First-principles data

Compound & Space group & System & expt. & Functional & Remark & γ$_{surf}$ [J/m^2] \\
\hline
ScAuIn (11$\bar{2}$0) surface & P$\bar{6}$m2, no. 187 & 11.6 Å thick film & - & HISS & doubtful: it includes the strain energy of another functional's geometry & 1.3 \\
H$_{2}$PbAlO$_{2}$F$_{3}$ (010) surface & P$\bar{1}$, no. 2 & 11.6 Å thick film & - & BEEF-vdW & doubtful: it includes the strain energy of another functional's geometry & 0.5 \\
PtSbSe (110) surface & Pmn2$_{1}$, no. 31 & 9.6 Å thick film & - & r2SCAN+D3(BJ) & - & 0.6 \\
CdO & P63/mmc & (0001) surface, 9.5 Å film & CdO (Fm-3m): mean surface energy 0.5 J/m² (rough surface enthalpy from heat of dissolution of powder, heat of solution calorimetry) & r2SCAN+D4+SOC & doubtful: it includes the strain energy of another functional's geometry & 0.8 \\
Cd$_{3}$Hg$_{2}$Se$_{2}$Te$_{3}$ (010) surface & Cm, no. 8 & 4.5 Å thick film & - & HSE06 & - & 0.1 \\
TaNb$_{2}$C$_{3}$ (100) surface & P4/nmm, no. 129 & 7.9 Å thick film & - & SG4 & doubtful: it includes the strain energy of another functional's geometry & 3.6 \\
SrIr$_{2}$As$_{2}$ (100) surface & I4/mmm, no. 139 & 4.0 Å thick film & - & r2SCAN & - & 1.0 \\
CsAgS$_{3}$ (001) surface & C2/c, no. 15 & 10.3 Å thick film & - & PBEsol & - & 0.1 \\
Mg2PbS3 & P-3m1 & (11-20) surface, 5.7 Å film & - & PBEsol & - & 0.8 \\
wurtzite AlP (11$\bar{2}$0) surface & - & 3.9 Å thick film & - & r2SCAN & - & 0.8 \\
NiSn$_{3}$ (0001) surface & P6$_{3}$/m, no. 176 & 7.9 Å thick film & - & LDA & - & 0.7 \\
ScZr$_{3}$Cu$_{4}$ (110) surface & P4/mmm, no. 123 & 6.8 Å thick film & - & optB88-vdW & doubtful: it includes the strain energy of another functional's geometry & 1.6 \\
BaAgSbSe3 & P21/m & (001) surface, 9.0 Å film & - & HISS+SOC & doubtful: it includes the strain energy of another functional's geometry & 0.3 \\
Ti$_{2}$Ni$_{2}$GeSi (010) surface & Pmc2$_{1}$, no. 26 & 14.0 Å thick film & - & r2SCAN+rVV10 & - & 2.7 \\
Cu2GeS2Se & Imm2 & (010) surface, 16.8 Å film & - & HSE06 & doubtful: it includes the strain energy of another functional's geometry & 0.3 \\
Ca4LaSe5 & I4/mmm & (100) surface, 8.3 Å film & - & HSE06 & doubtful: it includes the strain energy of another functional's geometry & 0.8 \\
Cu$_{2}$SiO$_{3}$ (110) surface & Cmc2$_{1}$, no. 36 & 14.0 Å thick film & - & GAM & doubtful: it includes the strain energy of another functional's geometry & 0.4 \\
Ni$_{2}$AuZn (100) surface & Pmmn, no. 59 & 8.5 Å thick film & - & PBEsol & doubtful: the cells may differ in a second way, such as a distortion that only some of them made, so their differences needn't come from the stated change & 1.6 \\
Ba$_{2}$Si (001) surface & Pnma, no. 62 & 10.0 Å thick film & - & WC & doubtful: it includes the strain energy of another functional's geometry & 0.4 \\
Li$_{2}$AuSn$_{2}$ (001) surface & I4$_{1}$/amd, no. 141 & 4.9 Å thick film & - & BEEF-vdW & doubtful: it includes the strain energy of another functional's geometry & 0.8 \\
ZrCoSi (010) surface & Pnma, no. 62 & 7.6 Å thick film & - & LDA & doubtful: it includes the strain energy of another functional's geometry & 2.8 \\
Ga3B2P3Sb2 & R3m & (11-20) surface, 5.6 Å film & - & MACE-MPA-0 (machine-learned potential) & - & 0.3 \\
MgYGe (001) surface & I4/mmm, no. 139 & 7.6 Å thick film & - & AM05 & - & 1.0 \\
ordered Mg$_{0.2}$Cd$_{0.8}$Te (11$\bar{2}$0) surface & R3m, no. 160 & 6.9 Å thick film & - & HSE06 & - & 0.3 \\